Simulation summary

wurtzite aluminum nitride, complex formed by a Ca atom occupying an Al lattice site and a S atom occupying a N lattice site, charge +1, spin 1/2, about Cs symmetry, nucleus: Al with 4 N at 1.85 to 1.97 Å, 1.97 Å from the atom with the most spin | HSE06 (remark: the isotropic part lacks core polarization) | principal ²⁷Al hyperfine coupling of smallest magnitude: -16.4 MHz | intermediate-magnitude principal value of the ²⁷Al hyperfine tensor: -18.4 MHz | aluminum-27 A-tensor principal value with the largest magnitude: -19.2 MHz
alpha-Al2O3 (R-3c), Mo on Al's site, charge +2, spin 1/2, about C1 symmetry, nucleus: Al with 6 O at 1.85 to 1.98 Å, 3.57 Å from the atom with the most spin | HSE06 (remark: the isotropic part lacks core polarization) | principal ²⁷Al hyperfine coupling of smallest magnitude: 6.55 MHz | intermediate-magnitude principal value of the ²⁷Al hyperfine tensor: 6.68 MHz | aluminum-27 A-tensor principal value with the largest magnitude: 9.64 MHz